DFT results

NiCu2Ag (P2/m) was studied in PBEsol, where its formation energy equals 0.1 eV atom⁻¹. Within r²SCAN, monoclinic Be4Li2NaKSbP3 (No. 8) is found to have a transverse sound velocity v_t of the polycrystalline aggregate of 3.328 km s⁻¹ and an elastic Debye temperature θ_D of 421.9 K. Within MS2, orthorhombic BiAuOTe (No. 67) (1.5 GPa) is found to have an electronic density of states near the Fermi level (within about 0.2 eV) of 0.021 states/eV per atom. Within PET-OMat-S (machine-learned potential), rhombohedral Mg2PH (No. 166) (remark: doubtful: it relaxed to a cell whose proportions differ from the given one's by over 8%; without LO-TO splitting) is found to have a highest Γ-point phonon frequency of 734 cm⁻¹. hexagonal NbW3C4 (No. 187) was studied in revTPSS, where its mean atomic volume equals 11 Å3/atom. Within HSE06+D3(BJ), monoclinic NiPtS4 (No. 10) is found to have a formation energy of -0.5 eV atom⁻¹. Within mBEEF, orthorhombic NiCoTa (No. 74) (remark: doubtful: the cell and its end members may not have kept one structure) is found to have a formation energy referenced to the Fd-3m phases of TaCo2 and TaNi2 of -3.188 meV atom⁻¹. hexagonal AuSrAs (No. 187) was studied in PBEsol, where its mean atomic volume equals 24 Å3/atom. Within r²SCAN, TaH (Cccm) is found to have an electronic density of states near the Fermi level (within about 0.2 eV) of 0.216 states/eV per atom, a Fermi-surface average of v_F of 6.935 10⁵ m/s, an intraband plasma frequency ω_p (isotropic average) of 5.884 eV and a mean ρ_0 × λ over crystal directions of 12.21 10⁻¹⁶ Ω m². Within r²SCAN, monoclinic Au2RbK2CsP2 (No. 6) is found to have a wavenumber of the lowest-lying optical phonon at the Brillouin zone centre (negative if imaginary) of 39.36 cm⁻¹. Within r²SCAN-L, monoclinic InSb3SSe5 (No. 8) (remark: doubtful) is found to have an orientationally averaged effective hole mass (harmonic average) of 0.450 m_e. Within GFN1-xTB (tight binding), monoclinic MoSSe (No. 8) (remark: doubtful: it relaxed to a cell whose proportions differ from the given one's by over 8%) is found to have a mean atomic volume of 19 Å3/atom. Within PET-OMAD-S (machine-learned potential), trigonal ordered Ga0.5Al0.5P (No. 156) (sheared by +1.2% between the [1-100] and [0001] axes) is found to have a strain energy per atom of 0.354 meV atom⁻¹ and a stress in shear of 0.446 GPa. orthorhombic In2PtCa (No. 63) was studied in PBEsol, where its electronic density of states near the Fermi level (within about 0.4 eV) equals 0.404 states/eV per atom. cubic InIrMn2 (No. 216) was studied in PBEsol (remark: not the ground state; without LO-TO splitting), where its highest Γ-point phonon frequency equals 230 cm⁻¹. Within r²SCAN, rhombohedral HfGa2MgO6 (No. 146) (-2.4% uniaxial deformation along [11-20]) (remark: without LO-TO splitting) is found to have a highest Γ-point phonon frequency of 700 cm⁻¹. RbKCdTe2 (I-4m2) was studied in PBEsol (remark: without LO-TO splitting), where its highest Γ-point phonon frequency equals 202 cm⁻¹. Within PBEsol, tetragonal AlMoV4 (No. 123) (2 GPa) is found to have an electronic density of states near the Fermi level (within about 0.2 eV) of 0.791 states/eV per atom. Within PET-MAD-S 1.6+D3(BJ) (machine-learned potential), Ca2In2S5 (P-3m1) (-0.8% biaxial strain in the (0001) plane) is found to have a strain energy per atom of 1.005 meV atom⁻¹ and a mean in-plane normal stress in the tension-positive convention of -0.819 GPa. Within PET-OMat-S+D3(BJ) (machine-learned potential), orthorhombic TeSe3O8 (No. 40) (-3% uniaxial deformation along [010]) is found to have a strain energy per atom of 1.287 meV atom⁻¹ and a σ (uniaxial, tension positive) of -0.929 GPa. tetragonal InMn2CuS4 (No. 121) was studied in HSE06, where its mean atomic volume equals 22 Å3/atom. orthorhombic ordered InTe0.5S0.5 (No. 31) (+2% uniaxial deformation along [001]) was studied in B3LYP, where its calculated band gap equals 1.9 eV. Within PBEsol, tetragonal Bi2Mg2NaK (No. 99) is found to have a Voigt–Reuss–Hill shear modulus of 12.17 GPa, a Hill Young's modulus E_H of 30.92 GPa, a second-order elastic constant C11 of 53.25 GPa, a second-order elastic constant C12 of 7.58 GPa and a second-order elastic constant C13 of 13.36 GPa. tetragonal Nb3Ta2Ti (No. 123) (+3% uniaxial deformation along [110]) was studied in r²SCAN, where its electronic density of states near the Fermi level (within about 0.2 eV) equals 1.603 states/eV per atom, its strain energy per atom equals 4.076 meV atom⁻¹ and its σ (uniaxial, tension positive) equals 2.774 GPa. Within HSE06, monoclinic BiScSe3 (No. 11) is found to have a formation energy of -1.2 eV atom⁻¹. rhombohedral EuOH (No. 166) (biaxial ε_∥ = -4.5%, (0001) plane) was studied in optPBE-vdW, where its wavenumber of the lowest-lying optical phonon at the Brillouin zone centre (negative if imaginary) equals 95.49 cm⁻¹. Within PBEsol, InGaAl2Sb4 (P-42m) is found to have an average electron effective mass of 0.12 m_e. Within DD-RSH-CAM, reidite (ZrSiO4) (No. 88) is found to have a calculated band gap of 7.5 eV. Experiment gives ZrSiO4 (phase not stated) a band gap of 6.5 eV. Within rev-vdW-DF2, Li2ZnGeTe4 (I-42m) is found to have an orientationally averaged effective hole mass (harmonic average) of 0.247 m_e. K2SICl3Br2 (Fmm2) was studied in LDA, where its calculated E_g^dir equals 1.202 eV. hexagonal AgCsTe (No. 187) was studied in PBEsol (remark: doubtful), where its average ε_∞ equals 8.649 and its zero-frequency electronic refractive index (directional average) equals 2.941. tetragonal PtCaN (No. 131) (biaxial ε_∥ = +1.5%, (110) plane) was studied in mTASK, where its electronic density of states near the Fermi level (within about 0.2 eV) equals 0.254 states/eV per atom.